adsorbed NH$_2$ on clean Cu$_2$O(111), adsorbed as the whole molecule, 0.81 per square nanometre by RPBE-D3//r²SCAN+rVV10 (remark: not checked against measurements; distant slab atoms move, so it may depend on the cell's size; the surface is metastable, as it has a lower form) → electronic adsorption energy ΔE$_{ads}$, exothermic negative -2.70 eV
bare RuAl(110) surface, surface Ru atom (bonded to 6 Al and 4 Ru, and to 2 F of the adsorbate; 0.1 Å above the adsorbate-free surface's top heavy atom) beside reacted CF3 (split into CF (on Ru) and 2 × F (on Al and Ru)), adsorbate coverage of 1.00 per nm² by r²SCAN+rVV10 (remark: other products may be lower) → shortest Ru–Al bond 2.51 angstrom, longest Ru–Al bond length 2.82 angstrom, minimum Ru–Ru bond length 2.90 angstrom, d$_{max}$(Ru–Ru) 3.01 angstrom, distance from Ru to the nearest F atom of the adsorbate 2.38 angstrom, longest Ru–F(ads) bond length 2.40 angstrom
substitutional Ta on the Mo site in freestanding 2H-MoTe$_2$ monolayer by r²SCAN+rVV10 (remark: depends on the cell's size; such values missed their lab check) → (+/0) CTL above the VBM -0.21 eV, (+/0) CTL below the CBM 1.38 eV, position of the +1/0 defect transition level relative to E$_{vac}$ -5.28 eV
*HCO → *CO + *H on the Co/Si-terminated CoSi(100) facet by rev-vdW-DF2 (remark: not checked against measurements) → surface reaction energy ΔE, each adsorbate in its own cell -0.78 eV